Calculations on a sheet of Sb2Se2Te with HSE06@PBE (remark: doubtful) yield an electron affinity of 4.1 eV.

Calculations on a two-dimensional crystal of ordered W0.5Mo0.5S1.5Se0.5 (in-plane uniaxial ε = +1.6%, ⊥ shortest lattice translation, other dimensions kept constant) with GGA-PBEsol (remark: doubtful) yield an electron affinity of 4.2 eV.

With GGA-PBEsol, we obtain for a two-dimensional crystal of SnSb2Te4 (biaxially strained in plane by +1%) an electron affinity of 4.4 eV.

Calculations on a sheet of LaOBiS2 (+2% biaxial strain in its plane) with r2SCAN+rVV10 yield an electron affinity of 4.4 eV.

Calculations on a two-dimensional crystal of Bi2S3 (bismuth sulfide) (biaxially strained in plane by +2.4%) with HSE06@PBE yield an electron affinity of 5.4 eV.

Calculations on a two-dimensional crystal of ZrSe3 (zirconium selenide) with optB86b-vdW yield an electron affinity of 5.1 eV.

With HSE06@PBE, we obtain for a two-dimensional crystal of Sb2AsPS8 an electron affinity of 4.4 eV.

Calculations on a two-dimensional crystal of InSbSeTe2 with GGA-PBEsol (remark: doubtful) yield an electron affinity of 4.9 eV.

With r²SCAN, we obtain for a two-dimensional crystal of Tl2O (thallium oxide) (biaxially strained in plane by -1.5%) an electron affinity of 3.9 eV.

Calculations on a two-dimensional crystal of BiInSe3 (bismuth indium selenide) (uniaxially strained in-plane by +2.4%, normal to a shortest lattice vector) with GGA-PBE yield an electron affinity of 5.0 eV.

Calculations on a sheet of WTe2 with GGA-PBE yield an electron affinity of 3.6 eV.

Calculations on a sheet of P2Se3 (-1% uniaxial strain in its plane, at right angles to a shortest lattice vector) with r²SCAN yield an electron affinity of 3.6 eV.